ZrAu2Zn (space group Fm-3m) was studied in r2SCAN meta-GGA, where its electrons per atom (filled shells, Zr 4d) equals 3.4, its band centre from the Fermi level (filled shells, Zr 4d) equals -2.74 eV, its electrons per atom (filled shells, Au 5d) equals 9.6, its band centre from the Fermi level (filled shells, Au 5d) equals -5.15 eV, its electrons per atom (filled shells, Zn 3d) equals 10 and its band centre from the Fermi level (filled shells, Zn 3d) equals -7.54 eV.
Within r2SCAN meta-GGA, orthorhombic C₂Cs₂CuO₆ (space group Fdd2) is found to have a volume of 17 Å³/atom.
Within r2SCAN meta-GGA, Ta13Nb3 (space group Amm2) is found to have a mean Bader charge (Ta) of -0.03 e and a mean Bader charge (Nb) of 0.14 e.
hexagonal CsCuP₂Rb₄ (space group P6₃/mmc) was studied in r2SCAN+rVV10, where its distance to the next valence band equals 0.00 eV.
Within HSE06 hybrid DFT, orthorhombic O₈Sb₂ScTl (space group Cmmm) is found to have a computed least direct gap of 2.75 eV, a computed band gap with spin-orbit coupling of 2.73 eV and a computed least direct gap with spin-orbit coupling of 2.76 eV.
Within r2SCAN+rVV10, Ag6IrCl12 (space group R-3) is found to have a mean Bader charge (Ag) of 0.73 e, a mean Bader charge (Ir) of 1.17 e and a mean Bader charge (Cl) of -0.46 e.
Within r2SCAN+rVV10, Y8GeTe4S3 (space group R-3m) is found to have a states at the Fermi level per eV per atom of its element (Y 4d) of 0.67, a states at the Fermi level per eV per atom of its element (Ge 4s) of 0.008, a states at the Fermi level per eV per atom of its element (Ge 4p) of 0.11, a states at the Fermi level per eV per atom of its element (Te 5s) of 0.006, a states at the Fermi level per eV per atom of its element (Te 5p) of 0.097 and a states at the Fermi level per eV per atom of its element (S 3p) of 0.049.
SrAu4Zn6 (space group P-6m2) was studied in r2SCAN meta-GGA, where its unscreened plasma energy of free electrons equals 5.67 eV, its least unscreened plasma energy over polarisations equals 4.90 eV, its lowest plasmon equals 10.35 eV, its plasmonic quality −ε1/ε2 at 633 nm equals 1.4, its sunlight absorbed by an opaque piece equals 20 % and its daylight through a 10 nm film equals 26 %.
Within r2SCAN meta-GGA, orthorhombic Pd₂Ti₃Zn (space group Pmmm) is found to have an electrons per atom (filled shells, Ti 3d) of 2.9, a band centre from the Fermi level (filled shells, Ti 3d) of -1.63 eV, an electrons per atom (filled shells, Pd 4d) of 9.2, a band centre from the Fermi level (filled shells, Pd 4d) of -3.80 eV, an electrons per atom (filled shells, Zn 3d) of 9.9 and a band centre from the Fermi level (filled shells, Zn 3d) of -7.27 eV.
Within r2SCAN+SOC, C8H8F4I2N2 (space group P21/c) is found to have a r2SCAN gap with the coupling of 3.81 eV.
Within r2SCAN+rVV10, orthorhombic BiCuTi (space group Pmma) is found to have a site moments (Ti) of 0.52 μB and a site moments (Cu) of 0.07 μB.
B2 KCl (space group Pm-3m) was studied in r2SCAN+rVV10, where its shear modulus equals 14.7 GPa, its Young's modulus equals 36.9 GPa, its Poisson ratio equals 0.26, its density equals 2.38 g/cm³, its hydrostatic bulk modulus equals 25.3 GPa and its universal anisotropy index equals 0.95. Experimentally, it has a bulk modulus of 28.7 GPa (B2, high-pressure phase, extrapolated to zero pressure, static compression). Experimentally, KCl (Fm-3m) has a shear modulus of 9.47 GPa (300 K, isotropic average from single-crystal constants), a Young's modulus of 23 GPa (polycrystal, 298 K) and a Poisson's ratio of 0.28. Experimentally, KCl (cubic, Fm-3m) has a density of 1.987 g/cm³.
cubic Al₁₂La₄Pd (space group Im3̄m) was studied in r2SCAN meta-GGA, where its volume equals 21 Å³/atom.
Within r2SCAN meta-GGA, orthorhombic CaCu₂La (space group Amm2) is found to have a mean Bader charge (Ca) of 1.29 e, a mean Bader charge (La) of 1.16 e and a mean Bader charge (Cu) of -1.22 e.
Within r2SCAN meta-GGA, Zr2TaRh3 (space group Immm) is found to have a formation energy of -0.8 eV/atom.
orthorhombic MnNpO₄ (space group Cmmm) was studied in r2SCAN+U, where its magnetisation equals 0.93 T and its spin polarisation at Fermi level equals 100 %.
Within r2SCAN meta-GGA, orthorhombic CmBO₃ (space group Pnma) is found to have a nearest neighbours (B–O) of 1.36 Å and a nearest neighbours (Cm–O) of 2.38 Å.
Within r2SCAN meta-GGA, hexagonal Ga₂NiTi₆ (space group P6̄2m) (remark: metallic, and in good metals electrons carry most of the heat) is found to have a bulk over shear modulus of 1.75, a longitudinal sound speed of 6.35 km/s, a transverse sound speed of 3.61 km/s, a mean sound speed of 4.02 km/s, a Debye temperature of 475 K and a minimum lattice thermal conductivity of 1.2 W/(m K).
monoclinic Cu₄Dy₄K₂Se₉ (space group C2/m) was studied in r2SCAN shifted to the HSE06 gap, where its refractive index at 589 nm (at 18° from a) equals 2.80, its refractive index at 589 nm (along b) equals 2.86 and its refractive index at 589 nm (at 38° from c) equals 2.99.
Within r2SCAN meta-GGA, orthorhombic Hf₃NPt₂Ti (space group Immm) is found to have a reflectance (450 nm) of 48 %, a reflectance (550 nm) of 50 %, a reflectance (633 nm) of 52 % and a reflectance (650 nm) of 53 %.
rhombohedral ordered SrCu₃Ga₀.₅Al₀.₅ (space group R3̄m) was studied in r2SCAN meta-GGA, where its unscreened plasma energy of free electrons equals 3.51 eV, its least unscreened plasma energy over polarisations equals 3.23 eV, its lowest plasmon equals 11.18 eV, its plasmonic quality −ε1/ε2 at 633 nm equals 1.0, its sunlight absorbed by an opaque piece equals 33 % and its daylight through a 10 nm film equals 38 %.
K2ZrF6 (space group Cmcm) was studied in r2SCAN meta-GGA, where its electrons per atom (filled shells, K 3p) equals 6.0, its band centre from the valence band top (filled shells, K 3p) equals -9.52 eV, its electrons per atom (filled shells, Zr 4d) equals 1.5, its band centre from the valence band top (filled shells, Zr 4d) equals -2.95 eV, its electrons per atom (filled shells, F 2p) equals 5.6 and its band centre from the valence band top (filled shells, F 2p) equals -1.61 eV.
rhombohedral In₄MgMnSe₈ (space group R3m) was studied in r2SCAN+rVV10, where its nearest neighbours (Mg–Se) equals 2.56 Å, its nearest neighbours (In–Se) equals 2.61 Å and its nearest neighbours (Mn–Se) equals 2.66 Å.
Within r2SCAN+rVV10, rhombohedral MgSe₂Sr (space group R3̄m) is found to have a gap slope with pressure of -48.7 meV/GPa, a computed gap slope with log volume of 2.71 eV, a computed least direct gap slope with log volume of -4.96 eV and a hydrostatic bulk modulus of 55.6 GPa.